Relaxed structures from a DFT study of a free-standing (001) film of 6 cation layers cut from antipolar orthorhombic (Pbca) ZrO2; indexed on a 10.1 × 5.3 × 5.1 Å cell, at +3% biaxial strain, bare

They can include metastable forms, forms that only their symmetry keeps from distorting, and reference structures, such as a clean host or a free molecule. Many lattices were held, and may come from another functional. Learned potentials proposed many of the starting structures, and made any amorphous part.

A film (48 O and 24 Zr atoms), relaxed in r2SCAN+rVV10:
72
Lattice="5.4206 0 0 0 10.3705 0 0 0 29.2" pbc="T T F"
O 4.716 7.103 7.002
O 1.71 4.894 7.255
O 4.764 10.083 7.262
O 3.86 2.481 7.449
Zr 3.798 8.502 8.002
Zr 0.544 6.162 8.234
Zr 4.975 1.217 8.51
Zr 2.817 3.792 8.462
O 2.147 7.434 8.899
O 4.49 4.908 9.14
O 1.271 2.523 9.357
O 4.833 7.762 9.511
O 3.701 10.236 9.593
O 0.947 0.033 9.674
O 1.591 5.059 9.849
O 3.992 2.496 10.117
Zr 2.409 1.12 10.682
Zr 0.049 3.953 10.821
Zr 2.617 6.666 10.832
Zr 5.242 9.261 10.958
O 0.936 7.65 11.625
O 4.163 5.435 11.78
O 3.573 8.191 11.847
O 1.393 10.302 12.144
O 4.149 0.347 12.167
O 1.736 2.563 12.163
O 1.537 5.312 12.208
O 4.665 3.113 12.661
Zr 2.936 4.137 13.193
Zr 0.195 6.62 13.296
Zr 0.223 1.357 13.352
Zr 2.977 9.355 13.498
O 1.947 7.678 14.193
O 4.79 8.351 14.192
O 3.993 5.594 14.426
O 1.536 0.11 14.582
O 1.159 5.298 14.622
O 4.122 0.409 14.777
O 0.752 2.494 15.008
O 3.326 3.166 15.01
Zr 5.139 4.169 15.702
Zr 2.497 1.435 15.909
Zr 2.474 6.542 15.85
Zr 5.179 9.325 16.009
O 3.453 8.296 16.543
O 1.145 0.136 16.992
O 3.97 5.529 17.036
O 0.963 7.749 17.041
O 1.305 5.115 17.058
O 4.546 3.002 17.35
O 3.945 0.249 17.425
O 1.76 2.464 17.583
Zr 2.879 4.071 18.243
Zr 0.072 1.481 18.378
Zr 2.652 9.133 18.383
Zr 0.292 6.301 18.519
O 4.129 7.678 19.085
O 1.113 10.243 19.352
O 1.754 5.213 19.529
O 4.421 5.047 19.609
O 3.306 2.566 19.684
O 1.43 7.703 19.847
O 3.638 10.09 20.063
O 0.561 2.248 20.308
Zr 3.147 6.398 20.691
Zr 5.308 8.973 20.741
Zr 2.161 0.972 20.967
Zr 4.328 3.314 21.199
O 4.262 7.662 21.752
O 3.359 4.893 21.939
O 0.998 10.073 21.946
O 3.407 1.918 22.198

A film (48 O and 24 Zr atoms), relaxed in r2SCAN+rVV10:
72
Lattice="5.4206 0 0 0 10.3705 0 0 0 29.3" pbc="T T F"
O 1.965 8.707 7.008
O 4.392 0.534 7.268
O 2.032 5.744 7.26
O 1.067 2.994 7.437
Zr 1.062 7.31 8.027
Zr 3.212 9.647 8.233
Zr 0.061 1.666 8.457
Zr 2.218 4.233 8.503
O 4.844 8.389 8.953
O 1.752 0.562 9.065
O 3.922 2.92 9.354
O 2.157 8.036 9.506
O 0.94 5.587 9.572
O 3.606 5.409 9.697
O 4.216 0.374 9.9
O 1.216 2.95 10.08
Zr 5.081 4.314 10.669
Zr 2.657 1.471 10.797
Zr 5.193 9.149 10.89
Zr 2.495 6.572 10.97
O 1.2 0.142 11.638
O 0.788 7.602 11.829
O 3.574 8.153 11.782
O 1.42 5.094 12.102
O 4.46 2.9 12.193
O 4.075 5.493 12.172
O 4.076 0.166 12.368
O 1.923 2.365 12.602
Zr 0.215 1.291 13.174
Zr 2.882 4.053 13.31
Zr 0.221 6.419 13.451
Zr 3.048 9.116 13.578
O 1.997 7.416 14.285
O 4.746 8.09 14.316
O 1.44 10.278 14.315
O 1.301 4.986 14.629
O 4.116 5.371 14.667
O 3.985 0.081 14.987
O 0.678 2.268 14.986
O 3.426 2.938 15.008
Zr 2.375 1.241 15.726
Zr 5.198 3.938 15.842
Zr 2.538 6.305 15.984
Zr 5.204 9.067 16.129
O 3.492 7.994 16.695
O 1.344 10.191 16.935
O 1.346 4.864 17.124
O 0.958 7.456 17.103
O 4.001 5.264 17.195
O 1.844 2.205 17.52
O 4.628 2.755 17.466
O 4.218 10.216 17.663
Zr 2.923 3.788 18.329
Zr 0.222 1.213 18.411
Zr 2.756 8.887 18.502
Zr 0.335 6.041 18.624
O 4.2 7.406 19.216
O 1.197 9.984 19.399
O 1.808 4.949 19.601
O 4.475 4.77 19.726
O 3.26 2.321 19.793
O 1.494 7.438 19.94
O 3.661 9.793 20.234
O 0.573 1.97 20.348
Zr 3.198 6.125 20.795
Zr 5.354 8.689 20.836
Zr 2.202 0.709 21.067
Zr 4.353 3.047 21.274
O 4.349 7.362 21.859
O 3.381 4.613 22.038
O 1.021 9.82 22.029
O 3.45 1.649 22.292

A film (48 O and 24 Zr atoms), relaxed in r2SCAN+rVV10:
72
Lattice="5.4206 0 0 0 10.3705 0 0 0 29.2" pbc="T T F"
O 4.289 1.173 7.018
O 1.851 6.241 7.104
O 1.898 9.093 7.127
O 1.463 3.283 7.235
Zr 0.855 7.743 8.042
Zr 3.154 10.338 8.022
Zr 0.087 2.282 8.179
Zr 2.315 4.755 8.288
O 4.222 3.801 8.634
O 4.613 8.983 8.565
O 1.488 0.892 9.098
O 1.007 6.061 9.454
O 3.637 6.037 9.585
O 4.111 1.001 9.686
O 1.193 3.384 9.896
O 1.456 8.524 9.859
Zr 5.051 4.801 10.462
Zr 5.264 9.823 10.502
Zr 2.446 1.881 10.805
Zr 2.44 6.987 10.926
O 3.734 3.424 11.298
O 3.87 8.577 11.277
O 1.359 0.293 11.759
O 1.306 5.446 11.927
O 4.082 5.844 12.149
O 4.151 0.603 12.198
O 1.665 2.649 12.64
O 1.646 7.896 12.675
Zr 2.942 4.277 13.101
Zr 3.004 9.474 13.108
Zr 0.26 1.375 13.461
Zr 0.253 6.55 13.505
O 4.406 3.007 13.882
O 4.399 8.184 13.901
O 1.406 10.201 14.399
O 1.392 4.981 14.484
O 4.024 5.391 14.716
O 4.011 0.17 14.801
O 1.018 2.187 15.298
O 1.012 7.364 15.317
Zr 5.164 3.821 15.694
Zr 5.157 8.996 15.739
Zr 2.412 0.897 16.092
Zr 2.475 6.094 16.099
O 3.771 2.475 16.524
O 3.752 7.722 16.56
O 1.335 4.527 17.05
O 1.266 9.768 17.001
O 4.111 4.925 17.273
O 4.058 10.079 17.441
O 1.547 1.794 17.923
O 1.682 6.947 17.901
Zr 2.977 3.384 18.273
Zr 2.97 8.49 18.395
Zr 0.152 0.549 18.697
Zr 0.365 5.57 18.737
O 3.961 1.847 19.34
O 4.223 6.987 19.303
O 1.305 9.37 19.513
O 1.779 4.334 19.613
O 4.409 4.31 19.746
O 3.927 9.479 20.102
O 0.803 1.388 20.634
O 1.194 6.57 20.566
Zr 3.101 5.616 20.911
Zr 5.328 8.089 21.02
Zr 2.261 0.033 21.178
Zr 4.56 2.628 21.157
O 3.952 7.088 21.965
O 3.517 1.277 22.072
O 3.564 4.129 22.095
O 1.126 9.197 22.182
